Formula, Space group, System, Method, Remark, Result
V6FeIr, Pm-3, "neutral N interstitial, 32-atom cell, from the pure elements", r2SCAN meta-GGA, -, defect formation enthalpy ΔH_f -0.15 eV
rhombohedral BiCa₂Sb, No. 160, "(11-20) surface, 9.8 Å film", r2SCAN meta-GGA, -, E_vac − E_CBM 3.82 eV
tetragonal AlRh₅Ti₄, No. 123, -, AM05, doubtful: it includes the strain energy of another functional's geometry, E_form -0.82 eV/atom
monoclinic Nb₃TaP₄, No. 8, -, DFT (PBEsol), -, E_form -1.08 eV/atom